Calculated properties

With r2SCAN, we obtain for rhombohedral BaSrMn2F12 (R-3m) (remark: doubtful) an electron effective mass of 3.58 m_e.
With PBEsol, we obtain for Zr4Pd4In2BiSb (I-4) (remark: doubtful) an electron effective mass of 0.51 m_e.
With r2SCAN, we obtain for Sc5CuSe5S3 (Cm) (remark: doubtful: the result may have an error that comes from the set-up or the analysis) an electron effective mass of 0.63 m_e.
Calculations on monoclinic Mg3Be3NiO8 (C2/m) with HSE12 (remark: doubtful) yield an electron effective mass of 0.87 m_e.
With r2SCAN, we obtain for rhombohedral CuHfNS (R-3m) an electron effective mass of 0.80 m_e.
With rVV10, we obtain for monoclinic SnPtS4 (P2/m) an electron effective mass of 0.48 m_e.
Calculations on a sheet of VTe2H (R3m) (2 layers) with LDA yield an electron effective mass of 0.62 m_e.
With BEEF-vdW, we obtain for monoclinic InAlSe2 (Cc) an electron effective mass of 0.27 m_e.
Calculations on orthorhombic CaZnO2 (Pmmn) with PBEsol yield an electron effective mass of 0.31 m_e.
With MN15-L, we obtain for orthorhombic Mg2TiSiN4 (Pmn2_1) an electron effective mass of 1.01 m_e.
Calculations on Sb2Te3 (Fdd2) with r2SCAN (remark: doubtful: it relaxed to a cell whose proportions differ from the given one's by over 8%) yield an electron effective mass of 0.17 m_e.
With r2SCAN+D3(BJ)-ATM, we obtain for monoclinic ZnCd5S5Se (P2) an electron effective mass of 0.15 m_e.
Calculations on monoclinic Mg2GaAl2InO8 (Cm) with PBEsol yield an electron effective mass of 0.29 m_e.
With HSE06, we obtain for tetragonal In2GaPSb2 (I-4m2) an electron effective mass of 0.03 m_e.
Calculations on orthorhombic CsHg2GaSe4 (I222) with r2SCAN yield an electron effective mass of 0.27 m_e.
With r2SCAN, we obtain for tetragonal Li4AlGa3Se8 (I-4m2) an electron effective mass of 0.20 m_e.